Al6TcSi16SeO48 (P1)
functional: r2SCAN+rVV10
remark: the magnetic order is undecided
net spin moment: 0.0 μ_B/atom

CuHgBeGaTe4 (I-4)
functional: r2SCAN
net spin moment: 0.0 μ_B/atom

Pt7IrO15F (Pm)
functional: B3LYP
net spin moment: 0.0 μ_B/atom

Ag15CuTa15NbO48 (P1)
functional: r2SCANh
net spin moment: 0.0 μ_B/atom

NaNiBi (Pnma)
functional: r2SCAN
net spin moment: 0.0 μ_B/atom

Ir10Cu2Au18Be10Al5 (I4/m)
functional: r2SCAN
net spin moment: 0.0 μ_B/atom

NaCa6MnW8O32 (P1)
functional: r2SCAN+U+rVV10
remark: the magnetic order is undecided
net spin moment: 0.1 μ_B/atom

V6CN (C2/c)
functional: r2SCAN
net spin moment: 0.0 μ_B/atom

Rh2SnSb2 (P6_3/mmc)
functional: r2SCAN+rVV10
net spin moment: 0.0 μ_B/atom

HfTaPd6 (P6_3/mmc)
functional: r2SCAN
net spin moment: 0.0 μ_B/atom

Y6N5 (C2/m)
functional: r2SCAN
net spin moment: 0.0 μ_B/atom

SrLaZnNbO6 (P2_1)
functional: HSE06
net spin moment: 0.0 μ_B/atom

Ti5Ta2Si2N10 (R-3m)
functional: r2SCAN
remark: the magnetic order is undecided
net spin moment: 0.0 μ_B/atom

CdS2 (P-42_1m)
functional: r2SCAN+rVV10
net spin moment: 0.0 μ_B/atom

ZrFeSi (Pnma)
functional: r2SCAN
net spin moment: 0.7 μ_B/atom

HfGe7Si4Se24 (P1)
functional: r2SCAN+rVV10
net spin moment: 0.0 μ_B/atom

CuMg32V7O40 (P4/m)
functional: r2SCAN+U
remark: the magnetic order is undecided
net spin moment: 0.0 μ_B/atom

Sr2P2S6 (P2_1/c)
functional: r2SCAN+rVV10
net spin moment: 0.0 μ_B/atom

LaAgAl3 (I4mm)
functional: r2SCAN
net spin moment: 0.0 μ_B/atom

Au2SiTe3 (Cmc2_1)
functional: HSE06
net spin moment: 0.0 μ_B/atom

Sc3Ru2Si3 (Cmcm)
functional: r2SCAN
net spin moment: 0.0 μ_B/atom

Ba3Sc2O6 (R-3c)
functional: r2SCAN
net spin moment: 0.0 μ_B/atom

CaMg2Be2Mo2N6 (P-3m1)
functional: r2SCAN
net spin moment: 0.0 μ_B/atom

Pd33Se4 (P4/mmm)
functional: r2SCAN+rVV10
remark: the magnetic order is undecided
net spin moment: 0.1 μ_B/atom